Computed values

| Crystal | Case | Theory | Remark | Result |
|---|---|---|---|---|
| Ru(0001) with one fcc-bound H atom per top-layer Ru atom | C atom (in C8H22N2Si; bonded to 3 H and C; C-C 1.52 Å; one of 5 alike) of reacted SiH2(NHtBu)2 (turned into C8H23N2Si (with H from the slab, on Ru)), coverage 0.63 per nm² | r2SCAN+rVV10 | other products may be lower | bond length C-H 1.09 Å; height above the adsorbate-free surface's top heavy atom 3.9 Å |
| F-terminated amorphous HfO2 (6.7 F nm⁻²) | C atom (bonded to H, 2 C and Ru; one of 10 alike) of intact adsorbed RuCp2, coverage 0.84 per nm² | r2SCAN+rVV10 | one small patch, and a learned potential made the glass; the surface is metastable, as it has a lower form | bond length C-H 1.08 Å; shortest bond length C-C 1.42 Å; longest bond length C-C 1.43 Å; bond length C-Ru 2.17 Å; height above the adsorbate-free surface's top heavy atom 0.3 Å |
| bare Ta(110) | C atom (bonded to H and 2 C, and to 2 Ta of the surface; C-C 1.50 Å, C-surface Ta 2.37 to 2.45 Å) of intact adsorbed pyridine, coverage 0.81 per nm² | r2SCAN+rVV10 | - | bond length C-H 1.09 Å; height above the adsorbate-free surface's top heavy atom 1.9 Å |
| pristine β-Ga2O3(010) | C atom (bonded to 3 H and Si; C-Si 1.85 Å) of intact adsorbed SiMe2(NMe2)2, coverage 0.73 per nm² | r2SCAN+rVV10 | the surface is metastable, as it has a lower form; at best metastable, as a reacted form is lower | bond length C-H 1.09 Å; height above the adsorbate-free surface's top heavy atom 2.8 Å |
| α-cristobalite SiO2 (101) with silanol number α_OH = 4.9 nm⁻² (single silanols) | C atom (in a molecule with no bond to the surface; bonded to H, 2 C and Ir; C-C 1.43 to 1.52 Å, C-Ir 2.12 Å; one of 4 alike) of intact adsorbed (1,5-cyclooctadiene)(ethylcyclopentadienyl)iridium, coverage 0.61 per nm² | r2SCAN+rVV10 | - | bond length C-H 1.09 Å; height above the adsorbate-free surface's top heavy atom 3.0 Å |
| pristine (101) facet of anatase TiO2 | C atom (bonded to 3 H and Si; one of 3 alike) of intact adsorbed SiMe3(NMe2), coverage 0.86 per nm² | r2SCAN+rVV10 | - | bond length C-H 1.09 Å; bond length C-Si 1.88 Å; height above the adsorbate-free surface's top heavy atom 4.5 Å |
| clean (100) surface of silicon with p(2×2) ordering of buckled dimers | C atom (in C4H12NSi; bonded to 2 H, N and C; one of 2 alike) of reacted SiH2(NEt2)2 (split into C4H12NSi (on Si) and C4H10N (on Si)), coverage 0.42 per nm² | r2SCAN+rVV10 | other products may be lower | bond length C-H 1.09 Å; bond length C-N 1.51 Å; bond length C-C 1.51 Å; height above the adsorbate-free surface's top heavy atom 2.1 Å |
| bare Mo(110) surface | C atom (bonded to H and 2 C, and to 2 Mo of the surface; one of 2 alike) of intact adsorbed Ru(acac)3, coverage 0.65 per nm² | r2SCAN+rVV10 | partly dissociated, with a bond stretched by over 18%; at best metastable, as a reacted form is lower | bond length C-H 1.09 Å; shortest bond length C-C 1.45 Å; longest bond length C-C 1.46 Å; shortest bond length C-Mo (to the surface) 2.52 Å; longest bond length C-Mo (to the surface) 2.55 Å; height above the adsorbate-free surface's top heavy atom 2.2 Å |
| clean Cu2O(111) surface | C atom (bonded to H, 2 C and Ru, and to Cu of the surface; one of 2 alike) of intact adsorbed Ru(EtCp)2, coverage 0.81 per nm² | r2SCAN+rVV10 | another termination may be more stable; the surface is metastable, as it has a lower form | bond length C-H 1.08 Å; shortest bond length C-C 1.45 Å; longest bond length C-C 1.48 Å; bond length C-Ru 2.17 Å; bond length C-Cu (to the surface) 2.12 Å; height above the adsorbate-free surface's top heavy atom 1.5 Å |
| amorphous Al2O3 with 7.2 OH per nm² | C atom (bonded to 3 H and C; 5.3 Å above the adsorbate-free surface's top heavy atom; one of 3 alike) of intact adsorbed Zr(NEtMe)4, coverage 0.45 per nm² | r2SCAN+rVV10 | one small patch, and a learned potential made the glass; the surface is metastable, as it has a lower form; at best metastable, as a reacted form is lower; a bond of the surface opens | bond length C-H 1.09 Å; bond length C-C 1.53 Å |
| (0001)-oriented β-Si3N4 with surface concentrations of 6.0 × 10¹⁴ NH2/cm² and 6.0 × 10¹⁴ NH/cm² | C atom (in a molecule with no bond to the surface; bonded to 2 H, O and C; one of 3 alike) of intact adsorbed (3-aminopropyl)triethoxysilane, coverage 0.67 per nm² | r2SCAN+rVV10 | - | bond length C-H 1.10 Å; bond length C-O 1.43 Å; bond length C-C 1.51 Å; height above the adsorbate-free surface's top heavy atom 2.8 Å |